- F-terminated m-ZrO2(-111) (18.0 F nm⁻²), reaction Zr* + F* + SiCl4(g) → ZrCl* + SiFCl3(g) at a top Zr atom (originally bonded to 6 F; already out on the surface, 6.4 Å from its lattice site), in a rebuilt form of the surface, 1.33 nm² cell: rev-vdW-DF2//r2SCAN+rVV10 (remark: not checked against measurements; the surface has many rebuilt forms, and lower ones may exist; the surface is metastable, as it has a lower form) ΔE_rxn for the ligand-uptake step -0.22 eV
- F-terminated α-Al2O3(0001) (15.3 F/nm²), reaction Al(SCH3)* + F* + CH3SH(g) → Al(SCH3)2* + HF(g) at a top Al atom (originally bonded to 3 O and 3 F), 1.37 nm² cell: HSE06-D3(BJ)//r2SCAN+rVV10 (remark: not checked against measurements; a state may be metastable) ΔE_rxn for the ligand-uptake step 1.66 eV
- (001) surface of SnF4, reaction Sn(NH2)* + F* + NH3(g) → Sn(NH2)2* + HF(g) at a top Sn atom (originally bonded to 6 F), 1.65 nm² cell: RPBE//r2SCAN+rVV10 (remark: not checked against measurements) ΔE_rxn for the ligand-uptake step -0.23 eV